First-principles data

TaLaNaKO5 in P4/nmm, at 300 kelvin by r²SCAN => median phonon mean free path for heat conduction 25 nm, median group velocity of heat-carrying phonons 2.3 km s⁻¹, median relaxation time of heat-carrying phonons 9.3 ps
MoMg2O4 in P4122, at 600 kelvin by r²SCAN+U => median phonon mean free path for heat conduction 40 nm, median group velocity of heat-carrying phonons 3.7 km s⁻¹, median relaxation time of heat-carrying phonons 9.1 ps
BaCaSn in P4/nmm, at 600 K by r²SCAN => median phonon mean free path for heat conduction 6.4 nm, median group velocity of heat-carrying phonons 1.8 km s⁻¹, median relaxation time of heat-carrying phonons 4.2 ps
PdYAs in Pnma, at 600 kelvin by r²SCAN => median phonon mean free path for heat conduction 12 nm, median group velocity of heat-carrying phonons 2.3 km s⁻¹, median relaxation time of heat-carrying phonons 4.7 ps
L12 Ir3V, at 600 kelvin by r²SCAN => median phonon mean free path for heat conduction 5.9 nm, median group velocity of heat-carrying phonons 2.2 km s⁻¹, median relaxation time of heat-carrying phonons 3.4 ps
MnZn2O3 in Cc, at 300 kelvin by r²SCAN+U => median phonon mean free path for heat conduction 78 nm, median group velocity of heat-carrying phonons 3.0 km s⁻¹, median relaxation time of heat-carrying phonons 26 ps
Zn2MgF6 in P-31m, at 300 kelvin by r²SCAN => median phonon mean free path for heat conduction 21 nm, median group velocity of heat-carrying phonons 2.8 km s⁻¹, median relaxation time of heat-carrying phonons 5.9 ps
La2MgGeO6 in R-3, at 600 K by r²SCAN => median phonon mean free path for heat conduction 1.2 nm, median group velocity of heat-carrying phonons 2.5 km s⁻¹, median relaxation time of heat-carrying phonons 0.72 ps
gamma-Ge3N4 in Fd-3m, at 600 K by r²SCAN => median phonon mean free path for heat conduction 95 nm, median group velocity of heat-carrying phonons 5.1 km s⁻¹, median relaxation time of heat-carrying phonons 17 ps
SnInCuSe4 in I-4, at 300 kelvin by r²SCAN+rVV10 => median phonon mean free path for heat conduction 62 nm, median group velocity of heat-carrying phonons 1.7 km s⁻¹, median relaxation time of heat-carrying phonons 34 ps
coesite (SiO2) in C2/c, at 600 K by r²SCAN => median phonon mean free path for heat conduction 7.6 nm, median group velocity of heat-carrying phonons 3.6 km s⁻¹, median relaxation time of heat-carrying phonons 2.4 ps
ZrSrSi2O7 in P21/c, at 600 kelvin by r²SCAN => median phonon mean free path for heat conduction 19 nm, median group velocity of heat-carrying phonons 3.2 km s⁻¹, median relaxation time of heat-carrying phonons 4.8 ps
Na3Sr3GaP4 in P63mc, at 300 K by r²SCAN+rVV10 => median phonon mean free path for heat conduction 33 nm, median group velocity of heat-carrying phonons 2.7 km s⁻¹, median relaxation time of heat-carrying phonons 12 ps
CrOF3 in P41, at 300 kelvin by r²SCAN+U => median phonon mean free path for heat conduction 5.7 nm, median group velocity of heat-carrying phonons 2.3 km s⁻¹, median relaxation time of heat-carrying phonons 2.4 ps
SnBaTeO6 in P-31c, at 300 kelvin by r²SCAN => median phonon mean free path for heat conduction 30 nm, median group velocity of heat-carrying phonons 2.5 km s⁻¹, median relaxation time of heat-carrying phonons 12 ps
Al2CaO4 in P63, at 300 kelvin by r²SCAN => median phonon mean free path for heat conduction 19 nm, median group velocity of heat-carrying phonons 3.1 km s⁻¹, median relaxation time of heat-carrying phonons 4.4 ps